First-principles data

r²SCAN gives FeCo2Ga (space group Fm-3m) a cell length a of 5.671 Å, a theoretical density of 8.865 g/cm³, a mean nearest-neighbour distance of 2.456 Å, a smallest first-neighbour distance of iron of 2.456 Å and a largest Fe–ligand distance in the first coordination shell of 2.456 Å. When it is measured, a = 5.737 Å (L2_1).

rVV10 predicts that hexagonal La3Rh2In3 (space group No. 189) (remark: doubtful: it includes the strain energy of another functional's geometry) has a formation enthalpy of -0.6 eV per atom.